Compound, Case, Theory, Remark, Mean optical permittivity
"tetragonal ZrO₂:Ge,Ce (P42/nmc, 6.25% Ge and 6.25% Ce relative to all cations)", "stress-free, one quasi-random Zr28Ge2Ce2O64 cell", DFT-r2SCAN, not checked against measurements, 5.19
P21/c monoclinic phase of Hf₀.₂₅Zr₀.₇₅O₂ with Ga dopants at 6.25% of cation sites and charge-neutralizing O vacancies at 1.56% of sites, "stress-free, one quasi-random Zr23Hf7Ga2O63 cell", DFT-r2SCAN, not checked against measurements, 4.71
"cation–anion codoped Pca2₁ Hf₀.₅Zr₀.₅O₂ (La on 12.5% of cation sites, F on 6.25% of anion sites)", "stress-free, one quasi-random Hf14Zr14La4O60F4 cell", DFT (LDA), not checked against measurements, 5.11
tetragonal (P42/nmc) Hf0.75Zr0.25O2 with Ge on 3.12% of the cation sites, "stress-free, one quasi-random Hf23Zr8GeO64 cell", DFT-HSE06, not checked against measurements, 4.51
P21/c monoclinic phase of Hf₀.₂₅Zr₀.₇₅O₂ with La dopants at 12.5% of cation sites and charge-neutralizing O vacancies at 3.12% of sites, "stress-free, one quasi-random Zr21Hf7La4O62 cell", DFT-PBEsol, not checked against measurements, 5.11
"(Sr, W) co-doped monoclinic ZrO₂ (P21/c) with 6.25% Sr and 6.25% W on the cation sites", "stress-free, one quasi-random Zr28Sr2W2O64 cell", DFT-PBEsol, not checked against measurements, 5.39
"tetragonal HfO₂:La,Mo (P42/nmc, 12.5% La and 6.25% Mo relative to all cations)", "stress-free, one quasi-random Hf26La4Mo2O64 cell", DFT-PBEsol, "not checked against measurements; the tetragonal cell is distorted, and is tetragonal only on average", 5.24
monoclinic (P21/c) HfO2 with La on 3.12% of the cation sites and V on 3.12% of the cation sites, "stress-free, one quasi-random Hf30LaVO64 cell", DFT-r2SCAN, not checked against measurements, 4.67
tetragonal (P42/nmc) ZrO2 with Ge on 3.12% of the cation sites and Ce on 3.12% of the cation sites, "stress-free, one quasi-random Zr30GeCeO64 cell", DFT-r2SCAN, not checked against measurements, 5.11
"(Mg, Nb) co-doped monoclinic Hf₀.₅Zr₀.₅O₂ (P21/c) with 6.25% Mg and 12.5% Nb on the cation sites", "stress-free, one quasi-random Hf13Zr13Nb4Mg2O64 cell", r²SCAN+rVV10, not checked against measurements, 4.85
"(Y, Mo) co-doped monoclinic HfO₂ (P21/c) with 6.25% Y and 3.12% Mo on the cation sites", "stress-free, one quasi-random Hf29Y2MoO64 cell", DFT (LDA), not checked against measurements, 5.12
"cation–anion codoped Pca2₁ HfO₂ (Al on 3.12% of cation sites, H on 1.56% of anion sites)", "stress-free, one quasi-random Hf31AlO63H cell", DFT-HSE06, not checked against measurements, 4.40
"polar orthorhombic (Pca21) HfO2 with La on 6.25% of the cation sites and compensating vacancies on 1.56% of the O sites, with the dopants filling adjacent cation planes in turn, normal to the polar phase's c axis", "stress-free, Hf30La2O63 cell", r²SCAN+rVV10, not checked against measurements, 4.73
tetragonal (P42/nmc) Hf0.25Zr0.75O2 with Sr on 6.25% of the cation sites and compensating vacancies on 3.12% of the O sites, "stress-free, one quasi-random Zr23Hf7Sr2O62 cell", DFT-PBEsol, "not checked against measurements; the tetragonal cell is distorted, and is tetragonal only on average; nearer to cubic than to tetragonal", 5.34
"polar orthorhombic (Pca2_1) Hf₀.₅Zr₀.₅O₂, La on 12.5% of cation sites, Ti on 6.25% of cation sites, compensating O vacancies on 3.12% of O sites", "stress-free, one quasi-random Hf13Zr13La4Ti2O62 cell", DFT-r2SCAN, not checked against measurements, 4.83
polar orthorhombic (Pca21) HfO2 with Ba on 3.12% of the cation sites and W on 3.12% of the cation sites, "stress-free, one quasi-random Hf30BaWO64 cell", r²SCAN+rVV10, not checked against measurements, 4.80
tetragonal (P42/nmc) ZrO2 with N on 1.56% of the anion sites and H on 1.56% of the anion sites, "stress-free, Zr32O62NH cell", DFT-r2SCAN, not checked against measurements, 5.15
polar o-Hf₀.₂₅Zr₀.₇₅O₂ with 6.25% of the cations replaced by Mg and 3.12% of the O sites left vacant as compensation, "stress-free, one quasi-random Zr23Hf7Mg2O62 cell", DFT (LDA), not checked against measurements, 5.25
polar o-Hf₀.₂₅Zr₀.₇₅O₂ with 12.5% of the cations replaced by Al and 3.12% of the O sites left vacant as compensation, "stress-free, one quasi-random Zr21Hf7Al4O62 cell", DFT-PBEsol, not checked against measurements; a more distorted form of the stress-free polar phase is lower, 5.15
monoclinic (P21/c) Hf0.25Zr0.75O2 with Sc on 12.5% of the cation sites and compensating vacancies on 3.12% of the O sites, "stress-free, one quasi-random Zr21Hf7Sc4O62 cell", DFT-r2SCAN, not checked against measurements, 4.67
"cation–anion codoped Pca2₁ ZrO₂ (Y on 3.12% of cation sites, Cl on 1.56% of anion sites)", "stress-free, one quasi-random Zr31YO63Cl cell", DFT-r2SCAN, not checked against measurements, 5.03
Tm-doped tetragonal (P42/nmc) HfO₂ with Tm on 6.25% of cation sites and compensating vacancies on 1.56% of O sites, "stress-free, one quasi-random Hf30Tm2O63 cell", r²SCAN+rVV10, not checked against measurements, 4.72
polar orthorhombic (Pca21) ZrO2 with Y on 6.25% of the cation sites and V on 6.25% of the cation sites, "stress-free, one quasi-random Zr28Y2V2O64 cell", DFT (LDA), not checked against measurements, 5.68
"vacancy-compensated C-doped tetragonal ZrO₂ (P42/nmc), with C on 1.56% of anion sites and vacancies on 1.56% of O sites", "stress-free, Zr32CO62 cell", DFT-r2SCAN, not checked against measurements, 5.22
polar Pca2₁ phase of ZrO₂ with 3.12 cat.% Al and 3.12 cat.% V, "stress-free, one quasi-random Zr30AlVO64 cell", DFT-PBEsol, not checked against measurements, 5.58
P21/c monoclinic phase of ZrO₂ with Tb dopants at 12.5% of cation sites and charge-neutralizing O vacancies at 3.12% of sites, "stress-free, one quasi-random Zr28Tb4O62 cell", r²SCAN+rVV10, not checked against measurements, 4.74
"(Ba, Ta) co-doped monoclinic HfO₂ (P21/c) with 6.25% Ba and 12.5% Ta on the cation sites", "stress-free, one quasi-random Hf26Ta4Ba2O64 cell", DFT (LDA), not checked against measurements, 5.13
"tetragonal (P42/nmc) ZrO2 with Mg on 3.12% of the cation sites, compensating vacancies on 1.56% of the O sites and uncompensated vacancies on 3.12% of the O sites", "stress-free, one quasi-random Zr31MgO61 cell", DFT (LDA), not checked against measurements, 6.24
"vacancy-compensated N-doped tetragonal HfO₂ (P42/nmc), with N on 3.12% of anion sites and vacancies on 1.56% of O sites", "clamped to the polar phase's (001) plane at -2% biaxial strain, in its own lowest orientation, Hf32O61N2 cell", r²SCAN+rVV10, "not checked against measurements; the tetragonal cell is distorted, and is tetragonal only on average", 4.83
"tetragonal HfO₂:Sc,V (P42/nmc, 9.38% Sc and 9.38% V relative to all cations)", "stress-free, one quasi-random Hf26Sc3V3O64 cell", DFT (LDA), "not checked against measurements; the tetragonal cell is distorted, and is tetragonal only on average; the cell is held, and may deform if free", 5.47
"P42/nmc tetragonal ZrO₂:(Al,Cl), Al on 3.12% of cation sites, Cl on 1.56% of anion sites", "stress-free, one quasi-random Zr31AlO63Cl cell", DFT-HSE06, not checked against measurements, 4.69
polar orthorhombic (Pca21) Hf0.5Zr0.5O2 with La on 6.25% of the cation sites and W on 3.12% of the cation sites, "stress-free, one quasi-random Zr15Hf14La2WO64 cell", DFT-r2SCAN, not checked against measurements, 4.91